Q: What does ωB97M-V/SMD//B3LYP-D4 give for the Si(OH)₃-N(SiH₃)₂ + 2 HF reaction in water (Si–N cleavage, silicon nitride cluster model) (associative route in 1 M pre-associated etchant with 3 extra explicit solvent waters) (remark: this method missed its lab check)?
A: The ΔE_elec of the product complex vs. separated reactants is -103.0 kJ/mol.

Q: What does ωB97M-V/SMD//B3LYP-D4 give for aqueous-phase scission of the silicon–germanium bond in Si(OH)₃-Ge(SiH₃)₃ (a molecular model for SiGe) by the F⁻ ion (plus 3 explicit H2O, etchant conc. 1 M, proceeding associatively) (remark: this method missed its lab check)?
A: The ΔE_elec of the product complex vs. separated reactants is -123.1 kJ/mol.

Q: What does ωB97M-V/SMD//B3LYP-D4 give for bond-breaking attack by aqueous HF, with H₃O⁺ present, on the Sn–O bond of the Sn-silicate model cluster SnF₃–OSi(OH)₃ (3 more waters included explicitly, 1 mol dm⁻³ etchant with its components already associated, metal first takes up the new ligand) (remark: this method missed its lab check; includes the metal's uptake of water; the metal may hold too few waters; forms with a further bridge, which can be much lower, were left out)?
A: The ΔE_elec of the product complex vs. separated reactants is -192.7 kJ/mol.

Q: What does ωB97M-V/SMD//B3LYP-D4 give for the aqueous cleavage of the Zn-O bond of Zn(OH)(H2O)2-OIn(OH)2(H2O) (a cluster model of an oxide of In, Ga, Zn or Sn, such as IGZO or ITO) by acid hydrolysis with H3O⁺ (hydrolytic pathway, 1 M etchant, 3 added explicit waters) (remark: this method missed its lab check; includes the metal's uptake of water; the metal may hold too few waters; forms with a further bridge, which can be much lower, were left out)?
A: The ΔE_elec of the product complex vs. separated reactants is -104.1 kJ/mol.